Calculated properties

formula, case, functional, remark, result
SiCl₄* → SiCl₃* + Cl* on the Si-terminated tetragonal MoSi₂(112) surface with 8.1 CO/nm² preadsorbed, supercell area of 1.24 nm², harmonic transition-state theory on rev-vdW-DF2, "this method missed its lab check on clean surfaces' barriers; the layer has a lower arrangement that the search missed; the surface itself rearranges; counts from the reactant's rearranged layer; the top may be too high, as its layer is in a higher form than the reactant's; may include a further rebuilding of the surface; may be too fast, as any rise to the separated fragments isn't counted", "base-10 logarithm of the reaction probability per incident gas molecule at 300 °C, if not blocked by the layer -9.2"
"layered hexagonal GaN co-doped with 16.7 cat% Ca and 16.7 cat% Hf, held flat", "epitaxially strained to the (0001) plane of the wurtzite phase at 0% biaxial strain, single Ga₃₂Ca₈Hf₈N₄₈ SQS", r²SCAN+rVV10, -, effective CN of Ga 3.2; average bond length lav of Ga 1.890 Å; effective CN of Ca 4.2; average bond length lav of Ca 2.249 Å; effective CN of Hf 4.2; average bond length lav of Hf 2.067 Å
aqueous-phase scission of the zirconium–oxygen bond in Zr(OH)F₂-OZr(OH)₃ (a molecular model for ZrO₂) by H₃PO₄, "3 addl. explicit H2O, 1 M etchant, alt. path (not lowest found), ligand association at the metal first", ωB97M-V/SMD//B3LYP-D4, "this method missed its lab check; the metal has fewer neighbors than in many solids, so may react far more easily than its film; the metal may hold too few waters; ωB97M-V's barriers on metals are below measured ones; forms with a further bridge, which can be much lower, were left out", "effective activation Gibbs energy at 25 °C (maximum rise above the lowest preceding minimum, reactants included) 59.1 kJ/mol"
Ta at the Σ13 (510) symmetric tilt grain boundary about [001] in fcc Cu, "ground-state solute position, one solute per 0.98 nm² of boundary", DFT-r2SCAN, -, shortest Ta-Cu distance from the solute 2.66 Å; Ta solute charge from Bader analysis 1.26 e; Voronoi volume of the Ta solute 15.1 Å3